Calculated properties

At the r2SCAN-D4/SMD//B3LYP-D4 level, the aqueous reaction Si(NH2)(OSiH3)2(NHSiH3) + H2O → SiH3(NH2) + Si(OH)(NH2)(OSiH3)2 (undissociated molecules at 1 mol/L in pure water, no explicit solvent) (remark: checked against only a few measurements) shows a Gibbs free energy of reaction at 25 °C of -36.4 kJ mol⁻¹.
At the r2SCAN+rVV10 level, the band of the symmetric Si-C stretch of CH3 bonded to Si (mixed with the wag of NH2 bonded to Al; one mode per cell) at the reacting site after the step N-H* + SiMe3(NMe2) → N-SiMe3* + HNMe2 on AlN(10-10), with one NH2 on each top Al and one H on each top N (0.9 nm² cell) (remark: the product may have lower forms) shows a mean bond distance of the stretching bonds of 1.879 Å and a Cartesian force constant of the bonded pair projected onto the bond axis of 14.0 eV/Å².
At the r2SCAN+rVV10 level, an N atom (bonded to H and 2 C, and to Si of the surface) of intact adsorbed HNEtMe on clean (100) surface of silicon with p(2×2) ordering of buckled dimers (adsorbate coverage of 0.85 per nm²) shows a bond distance R(N–H) of 1.03 Å, a shortest N–C bond of 1.49 Å, a longest N-C bond distance of 1.50 Å, a N–Si bond length to the surface of 1.94 Å and a height h above the top non-H atom of the adsorbate-free slab of 1.4 Å.
At the r2SCAN meta-GGA level, Si-terminated fluorite CoSi2(111) under a thin melt-quenched Ru layer (overlayer of 30 atoms/nm², averaged over 2 samples, substrate cut with its top layer 0.77 Å above the next (Co) layer, surface cell area 147 Å²) (remark: not checked against measurements; a learned potential made the layer; so thin a layer can crystallize, which makes the result depend on the cell) shows a share of surface-reflected electrons that conserve k∥ of 0.47 and an interband reflection probability of electrons of 0.51.
According to r2SCAN meta-GGA, vacancy-mediated migration of Mn in TiAlN2 in I41/amd (atomically ordered alloy, impurity substituting for nitrogen and paired with a vacant nitrogen site) has a net atomic charge of Mn from Bader analysis, lowest-energy state of -1.93 e, a μ(Mn) in the lowest-energy state of 0.04 μ_B, a defect-induced volume change upon relaxation, lowest-energy state of 10.6 Å^3, a minimum Mn-Ti distance in the ground state of 2.01 Å, a minimum Mn-Al distance in the ground state of 2.13 Å and a minimum Mn-N distance in the ground state of 2.41 Å.
At the ωB97M-V//ωB97X-D3(BJ) level, the gas-phase dissociation NiPr2⁺ (rearranged) → CH3CHNCH(CH3)2 + CH3⁺ (parent molecule: diisopropylaminyl radical) (remark: not checked against measurements) shows an energy change on dissociation at 0 K of 5.43 eV.
At the r2SCAN-D4//PBE0-D3(BJ) level, the gas-phase reaction [V(NHMe)4]2 → 2 V(NHMe)4 (remark: not checked against measurements; a ground state's spin is unsure) shows a dissociation enthalpy at 298 K of 69.6 kJ mol⁻¹.
According to HSE06 ΔSCF on r2SCAN+rVV10 geometries, a C atom (in a molecule with no bond to the surface; bonded to 2 H and 2 C; one of 2 alike) of intact adsorbed BuSH on α-cristobalite SiO2(101) surface with 4.9 single silanol groups per nm² (adsorbate coverage of 0.61 per nm²) (remark: its lab check passed, but had no case like this) has a C 1s binding energy (referenced to the vacuum level of the adsorbate-free surface, calibrated to one measured line) of 290.25 eV.
At the HISS level, O interstitial in amorphous In-Ga-Zn-O (In:Ga:Zn = 5:1:6) (at a site where it rests at charge 0 as a peroxide ion, with O bonded to In at 2.17 Å, Zn at 2.21 Å, In at 2.55 Å, and O bonded to In at 2.13 Å, In at 2.38 Å, In at 2.41 Å) (remark: a learned potential made the glass; not checked against measurements, and a related check on crystals missed; a single hole may be bound too weakly; one site in one model) shows a trap depth E_c − E_t (0/-1) of 0.32 eV, a trap depth E_c − E_t (-1/-2) of 1.44 eV, a trap level E_t − E_v (0/-1) of 2.62 eV and a trap level E_t − E_v (-1/-2) of 1.50 eV.
At the r2SCAN meta-GGA level, the H interstitial (H_{i}) in 2H-tungsten disulfide in P63/mmc (2H structure, lattice parameters fixed at measured values, net charge -1) shows a mean Bader charge on 2 S atoms at 4.5 Å from the defect centre of -0.70 e and a mean Bader charge on 2 S atoms at 5.4 Å from the defect centre of -0.70 e.
According to r2SCAN on HSE06 geometries, an O vacancy complexed with a Ti vacancy (V_{O}–V_{Ti}) in anatase (titanium dioxide) (charge -1, spin 1/2, about Cs symmetry, nucleus: O with 3 Ti at 1.94 to 1.98 Å, 2.65 Å from the atom with the most spin, mean of 2 alike) (remark: this charge is never the stable one) has an electric quadrupole interaction constant eQV_zz/h of O-17 of -1.02 MHz and a site spin magnetisation (Voronoi-cell integration) of 0.050 electrons.
At the r2SCAN+rVV10 level, the reaction SiMe2Cl2 → SiC2H6* + Cl* + Cl* (SiMe2Cl2 = dichlorodimethylsilane) on bare tungsten(110) (1.13 nm² supercell) shows a Bader charge on the reacting Si atom in the transition state of 2.75 e.
At the PBEsol ΔSCF on r2SCAN+rVV10 geometries level, a surface Zn atom (bonded to 4 O; 1.9 Å below the adsorbate-free surface's top heavy atom) beside reacted SiCl4 (split into Cl3Si (on O) and Cl (on Ga)) on a-InGaZnO4 (6.9 OH/nm²) (adsorbate coverage of 0.86 per nm²) (remark: its lab check passed, but had no case like this; one small patch, and a learned potential made the glass; the surface is metastable, as it has a lower form; its calibration, in a metal, may not carry over; other products may be lower) shows a Zn 2p3/2 binding energy (referenced to the vacuum level of the adsorbate-free surface, calibrated to one measured line) of 1026.01 eV.
According to LDA on r2SCAN+rVV10 geometries, a shorted FeCAP made of (111)-oriented Pca21 Hf0.5Zr0.5O2 and Ru(0001) electrodes (6 cation planes thick, ordered alloy, hcp Ru strained to fit the film, abrupt single-domain model, polarization counted from cubic fluorite, with 1/4 O removed for each outermost cation at its top interface, polarized away from the top interface) (remark: not checked against measurements) has a change in electron barrier height at the top interface relative to the stoichiometric interface of -0.14 eV.
According to rev-vdW-DF2, SiH3SiH2 on (CH3)3CN-precovered Mo(110) (1.7 (CH3)3CN/nm²) (surface cell area 1.75 nm²) has a d(Si_ads–Mo_surf), shortest of 2.51 Å, a d(H_ads–Mo_surf), shortest of 1.87 Å, a longest Si-H bond length in the adsorbate of 1.72 Å and an intramolecular Si–Si bond length of the adsorbed species of 2.35 Å.
At the transition-state theory on optB88-vdW//r2SCAN+rVV10 level, the reaction Ru(tmm)(CO)3 → Ru(tmm)(CO)2* + CO* (Ru(tmm)(CO)3 = tricarbonyl(trimethylenemethane)ruthenium) at a full inhibitor layer of 1,3-dimethylimidazol-2-ylidene (bound by IMe → C5H7N2* + ½ H2; 3.4 per nm²), less one molecule per cell, on bare copper(111) (1.48 nm² periodic slab, gas held at 10 Pa) (remark: not checked against measurements; the inhibitors move aside, over an unknown barrier; with estimated vibrations) shows an Arrhenius activation energy at 250 °C, relative to the adsorbed state of 1.44 eV, a log10[k(250 °C)/s⁻¹] for the adsorbed precursor state reacting of -0.9, a log10(k_rev/s⁻¹) at 250 °C of 6.1 and a log10 of the forward turnover frequency in s⁻¹ at 250 °C, neglecting the reverse reaction of -8.8.
At the ωB97M-V//ωB97X-D3(BJ) level, the gas-phase protolysis SiBr4 + N2H4 → SiBr3NHNH2 + HBr (remark: this method missed its lab check on activation energies) shows an enthalpy of activation at 298 K (singlet pathway, from separated reactants) of 33.1 kJ mol⁻¹.
At the RPBE level, Mo at the Rh(111)/TiN(111) coincidence interface with Ti-terminated TiN (Γ = 1/1.00 atoms/nm², 16:13 interface supercell, twisted by 13.9°, TiN lattice strained -0.4% and -0.4%) (remark: the same calculation in r2SCAN missed its lab check; an idealized interface, with no sites tried inside the TiN; the conductor would break within itself first) shows a free-surface minus interface segregation energy per solute atom (Rice-Wang, negative = embrittling), with the solute on the TiN fracture surface of 2.63 eV.
According to DFT (PBEsol), randomly placed Al atoms on Ti sites in Ti in P63/mmc (6.2 per 100 lattice sites) has a typical d_NN(Al–Al) of 3.83 Å, a typical shortest Al–Ti distance for each Al atom of 2.81 Å and a typical d_NN(Ti–Ti) of 2.81 Å.
At the B2GP-PLYP-D3(BJ)//ωB97X-D3(BJ) level, F⁻ production by DEA to gas-phase SiH3F with SiH3 as the neutral fragment (remark: not checked against measurements) shows a thermochemical threshold E_th(0 K) of 3.04 eV.
According to rev-vdW-DF2, the reaction cyclo[CCHCHCHCH]* → CHCHCHCHC* on N/Ti-terminated TiN(100) (remark: not checked against measurements) has a reaction energy E_rxn, non-interacting separate adsorbates of 1.48 eV.
At the rev-vdW-DF2 + harmonic transition-state theory level, C migration toward the Co/Si-terminated (100) face of CoSi from just beneath it (areal density 1.3 C atoms/nm², from the strongest binding site no more than 2.15 Å below the surface to the strongest one on it) (remark: not checked against measurements; almost no barrier, so only a formal rate) shows a log10 of the rate coefficient in 1/s at 200 °C of 12.9, a log10 of the rate coefficient in 1/s at 300 °C of 12.9 and a log10 of the rate coefficient in 1/s at 400 °C of 12.9.
At the rev-vdW-DF2 level, COOH adsorbed on Al-terminated Al3Ti(110) (remark: this method missed its lab check) shows a ΔE_f (vs. H2O(g), CH4(g), H2(g)) of 1.42 eV.
At the ωB97M-V//ωB97X-D3(BJ) level, gaseous NiHF⁺ (rearranged, cation of: fluorohydridonickel) shows a ground-state 2S + 1 value of 2.